Computed values

Within mBEEF, rhombohedral GdIn in R-3m, No. 166 is found to have a magnetic moment of 3.7 μB/atom.

Within BEEF-vdW, the (110) face of cubic MnCo$_2$Al in Fm-3m, No. 225 (film 6.0 angstroms in thickness) is found to have a magnetic moment of 1.1 μB/atom.

Within r2SCAN, a (110)-cut slab of Mg$_2$ZrTi (approximately 8 Å thick, with Ag on the outermost Mg sites) is found to have a magnetic moment of 0.3 μB/atom.

The (10-10) face of rhombohedral MoBiF$_6$ in R-3, No. 148 (film 4.9 angstroms in thickness) was studied in PBEsol, where its magnetic moment equals 0.4 μB/atom.

Within r2SCAN, the (001) face of triclinic Cu$_3$Nb$_2$O$_8$ in P-1, No. 2 (film 11.5 angstroms in thickness) (remark: not the ground state) is found to have a magnetic moment of 0.2 μB/atom.

Within PBEsol, the (100) face of monoclinic CaVAs$_2$O$_8$ in C2/m, No. 12 (film 12.0 angstroms in thickness) is found to have a magnetic moment of 0.0 μB/atom.

Within LAK, cubic Ti$_2$CrIr in Fm-3m, No. 225 (remark: doubtful) is found to have a magnetic moment of 0.2 μB/atom.

Within LDA, a (010)-cut slab of CrPt$_5$ (approximately 12 Å thick, with Au on the outermost Pt sites) is found to have a magnetic moment of 0.5 μB/atom.